When CoAuGe2 (space group Pmn21) (-4.5% strain applied along the [100] axis) is calculated with PBE, the density of states within about 0.2 eV of the Fermi level is 0.405 states/eV per atom, the energy relative to the unstrained cell is 5.812 meV/atom and the uniaxial stress, positive in tension is -2.158 GPa.
We ran PBEsol on IrRhAl2 (space group P4/mmm) ((001) in-plane biaxial strain of +2%) and found that its density of states within about 0.2 eV of the Fermi level is 0.316 states/eV per atom, its mean Fermi velocity is 4.072 10⁵ m/s, its energy relative to the unstrained cell is 12.28 meV/atom and its mean in-plane stress, positive in tension is 7.430 GPa.
We ran PBEsol on Ga2BAsSb2 (space group Imm2) and found that its density of states within about 0.2 eV of the Fermi level is 0.077 states/eV per atom.
When SbAsP2Cl2 (space group P-6m2) is calculated with PBE, the density of states within about 0.2 eV of the Fermi level is 0.545 states/eV per atom.
When Mg2Ag3In3 (space group P-6m2) is calculated with PBE, the density of states within about 0.2 eV of the Fermi level is 0.297 states/eV per atom.
We ran PBE on LaOs3Pb2 (space group P6/mmm) and found that its density of states within about 0.2 eV of the Fermi level is 1.288 states/eV per atom, its spin polarisation near the Fermi level is -3.09 % and its largest spin moment on one atom is 0.113 μB.
When SrIn2Al2 (space group Imm2) is calculated with PBEsol, the density of states within about 0.2 eV of the Fermi level is 0.273 states/eV per atom.
We ran rev-vdW-DF2 on ThLa (space group Pm-3m) and found that its density of states within about 0.2 eV of the Fermi level is 2.166 states/eV per atom and its mean Fermi velocity is 3.426 10⁵ m/s.
When TlMnLaMoO6 (space group F-43m) (on the lattice of TlMgLaMoO6) is calculated with PBE, the density of states within about 0.2 eV of the Fermi level is 0.374 states/eV per atom, the spin polarisation near the Fermi level is -1.27 % and the largest spin moment on one atom is 3.573 μB.
We ran PBE+D3(BJ) on BiTaC2 (space group P63mc) (remark: doubtful) and found that its density of states within about 0.2 eV of the Fermi level is 0.199 states/eV per atom.
We ran PBEsol on HfWN2 (space group P-6m2) and found that its density of states within about 0.2 eV of the Fermi level is 0.187 states/eV per atom and its mean Fermi velocity is 2.846 10⁵ m/s.
When PdTe2 (space group P-3m1) is calculated with rev-vdW-DF2, the density of states within about 0.2 eV of the Fermi level is 0.480 states/eV per atom and the mean Fermi velocity is 6.872 10⁵ m/s.
We ran LDA on BaGd (space group Pm-3m) (+2% biaxial strain in the (001) plane, other dimensions held) (remark: doubtful) and found that its density of states within about 0.2 eV of the Fermi level is 3.613 states/eV per atom and its spin polarisation near the Fermi level is -50.75 %.
We ran PBE on LiCo3C (space group Pm-3m) (treated as non-magnetic) and found that its density of states within about 0.2 eV of the Fermi level is 1.446 states/eV per atom and its energy relative to the ferromagnetic start is 39.34 meV per Co atom.
When 1T-TiTe2 (space group P-3m1) is calculated with PBE, the density of states within about 0.2 eV of the Fermi level is 0.487 states/eV per atom, the mean Fermi velocity is 4.044 10⁵ m/s, the Drude plasma energy (mean over directions) is 2.981 eV, the Drude plasma energy (in the basal plane) is 3.422 eV, the resistivity times mean free path, ρλ (mean over directions) is 25.00 10⁻¹⁶ Ω m² and the resistivity times mean free path, ρλ (in the basal plane) is 19.05 10⁻¹⁶ Ω m².
We ran rSCAN on ZrHfSi2 (space group Pmmn) and found that its density of states within about 0.2 eV of the Fermi level is 0.372 states/eV per atom.